1. RhNi2Zn2C2 in Pbam: PBE formation energy 0.42 eV/atom
2. ordered MnHgS1.5Se0.5 in R3m: MACE-MPA-0 (machine-learned potential) (remark: not the ground state) formation energy -0.33 eV/atom
3. WSSe in R3m: PBE+D3(BJ) formation energy -0.76 eV/atom
4. Li2CuClBr2 in P3m1: rSCAN (remark: doubtful: it includes the strain energy of another functional's geometry) formation energy -1.35 eV/atom